compound; space group; theory; mean first-shell distance at the Br site [angstrom]
Cs2OsO2Br4; C2/m; r2SCAN; 2.566